DFT results

amorphous InGaZnO_x (In/Ga/Zn molar ratio 2/1/2), O atom (bonded to 2 In and 1 Ga at 1.84 to 2.20 Å), melt-quench model no. 3, without defects; LAK on r2SCAN geometries (remark: such values missed their lab check; a learned potential made the glass); electric quadrupole coupling constant C_Q of the O-17 nucleus 5.36 MHz
amorphous indium-zinc oxide (2:1 In:Zn), O atom (bonded to 3 In; 2.52 Å from the defect) at interstitial H (charge -1; as H on metal; nearest metals In at 1.9 Å, In at 1.9 Å, In at 3.0 Å, In at 3.1 Å and In at 3.4 Å); HSE06 on r2SCAN geometries (remark: such values missed their lab check; a learned potential made the glass; the structure isn't a minimum in HSE06; usually not the lowest form at this charge); electric quadrupole coupling constant C_Q of the O-17 nucleus 3.78 MHz
amorphous indium-zinc oxide (1:3 In:Zn), O atom (neighbours Zn at 1.90 Å (which has 4 O), Zn at 1.93 Å (4 O), In at 2.08 Å (5 O); 2.77 Å from the defect) at an O vacancy holding two H (charge 0; as two H on metals; the missing O was bonded to 1 In and 3 Zn; nearest metals Zn at 1.9 Å, Zn at 2.1 Å, Zn at 2.2 Å, In at 2.3 Å and Zn at 3.0 Å); r2SCAN meta-GGA (remark: such values missed their lab check; a learned potential made the glass); electric quadrupole coupling constant C_Q of the O-17 nucleus 5.01 MHz; asymmetry parameter of the nuclear quadrupole interaction 0.54
amorphous gallium-zinc oxide (5:1 Ga:Zn), O atom (bonded to 3 Ga; 2.78 Å from the defect) (the lower in coupling of 2 such) at an O vacancy holding one H (charge +1; as H on metal; the missing O was bonded to 2 Ga and 1 Zn; nearest metals Ga at 1.9 Å, Ga at 2.0 Å, Ga at 3.2 Å, Ga at 3.3 Å and Zn at 3.5 Å); HSE06 on r2SCAN geometries (remark: such values missed their lab check; a learned potential made the glass); electric quadrupole coupling constant C_Q of the O-17 nucleus 3.73 MHz
amorphous In-Zn oxide (In:Zn = 1:2), O atom (bonded to 3 In and 1 Zn; 2.80 Å from the defect) at an O vacancy holding one H (charge +1; as H on metal; the missing O was bonded to 4 In; nearest metals In at 1.9 Å, In at 2.2 Å, In at 2.5 Å, Zn at 2.9 Å and In at 2.9 Å); LAK on r2SCAN geometries (remark: such values missed their lab check; a learned potential made the glass); electric quadrupole coupling constant C_Q of the O-17 nucleus -3.26 MHz
amorphous In-Ga-Zn oxide (In:Ga:Zn = 4:2:3), O atom (neighbours Ga at 1.93 Å (which has 4 O), Zn at 1.94 Å (3 O), Zn at 2.00 Å (4 O), Zn at 2.16 Å (4 O); 2.61 Å from the defect) at an O vacancy (charge +2; the missing O was bonded to 2 In and 2 Zn; nearest metals Zn at 2.3 Å, In at 2.5 Å, Zn at 2.6 Å, In at 3.1 Å and In at 3.3 Å); r2SCAN meta-GGA (remark: such values missed their lab check; a learned potential made the glass); electric quadrupole coupling constant C_Q of the O-17 nucleus 1.98 MHz; asymmetry parameter of the nuclear quadrupole interaction 0.52
amorphous indium-gallium oxide (1:1 In:Ga), O atom (bonded to 3 In and 1 Ga at 2.11 to 2.28 Å), melt-quench model no. 4, without defects; r2SCAN with semicore states (remark: such values missed their lab check; a learned potential made the glass); electric quadrupole coupling constant C_Q of the O-17 nucleus -2.45 MHz
low-density amorphous InGaZnO$_4$ (5.53 g/cm³), O atom (bonded to 2 In and 2 Ga; 2.81 Å from the defect) at an O vacancy holding two H (charge 0; as two H on metals; the missing O was bonded to 3 In and 1 Ga; nearest metals Ga at 1.9 Å, In at 2.3 Å, In at 2.4 Å, In at 2.8 Å and In at 3.6 Å); HSE06 on r2SCAN geometries (remark: such values missed their lab check; a learned potential made the glass; includes a lasting rearrangement of the glass); electric quadrupole coupling constant C_Q of the O-17 nucleus 3.61 MHz